DFT results

Crystal & System & Functional & Remark & log10 of the uptake rate ratio of Ru(0001) to SiOCH at 150 °C & log10 of the uptake rate ratio of Ru(0001) to SiOCH at 250 °C & log10 of the uptake rate ratio of Ru(0001) to SiOCH at 350 °C \\
\hline
bare Ru(0001) versus methylated amorphous SiO2 (a model of SiOCH), with 2.8 Si-CH3 and 1.4 OH per nm² & initial uptake of (2,4-dimethylpentadienyl)(ethylcyclopentadienyl)ruthenium after the inhibitor (dimethylamino)trimethylsilane (100 Pa; a full layer wherever it stays), precursor at 10 Pa & transition-state theory on r²SCAN+rVV10 (no better than guessing on published processes) & this method missed its lab check on sticking probabilities; first steps on ideal surfaces, not a film's selectivity; one patch of a glass that a learned potential made; the slab may have a lower form; this approach missed its lab check on selectivity; uptake on Ru(0001) may be too high; uptake on SiOCH is rough & 12.4 & 9.2 & 7.5 \\